Task: estimate the transition-state theory on ωB97M-V//r2SCAN+rVV10 result for tetraisopropoxohafnium adsorbed on a full inhibitor layer of (dimethylamino)trimethylsilane (bound by SiMe3(NMe2) + H* → SiC3H9* + C2H7N; 2.8 per nm²), less one molecule per cell, on amorphous SiO2 with 4.1 OH/nm² (lateral cell area: 1.45 nm²) (remark: not checked against measurements; crowded by its periodic images; one patch of a glass that a learned potential made; the slab has a lower form; with estimated vibrations).
Answer: Arrhenius activation energy for molecular desorption (250 °C) 0.90 eV, log10 of the molecular desorption rate constant in s⁻¹ at 150 °C 9.1, log10 of the molecular desorption rate constant in s⁻¹ at 250 °C 11.2 and log10 of the molecular desorption rate constant in s⁻¹ at 350 °C 12.6